Computed values

Crystal  Symmetry  Theory  Result
MgVBr4  P2/m  r²SCAN+U+rVV10  average Bader charge of Mg 1.71 e; average Bader charge of V 1.35 e; average Bader charge of Br -0.76 e
CoICl  Pna21  HSE  largest magnitude of the magnetisation integrated over one Co-centred atomic sphere 2.56 μB
Ga₄Ir₂ScY  Amm2, orthorhombic  r²SCAN  formation energy per atom -0.8 eV atom⁻¹
Dy₂C₃O₉  I2₁3, cubic  r²SCAN  Vzz at the C nucleus 2.95 ×10²¹ V/m²; EFG asymmetry (C) 0.15
C₁₅H₆BrNO₃  P-1, triclinic  HSE  calculated band gap Eg 2.2 eV
Al₄AuCu  P4/mmm, tetragonal  r²SCAN  volume 17 A^3/atom
C₂₃H₃₂O₆  P1, triclinic  HSE  calculated minimum direct band gap 4.80 eV; calculated band gap in the presence of spin-orbit coupling 4.77 eV
CsTbZnS3  Cmcm  r²SCAN+rVV10  shortest Zn–S distance 2.30 angstrom; shortest Tb–S distance 2.75 angstrom; shortest Cs–S distance 3.50 angstrom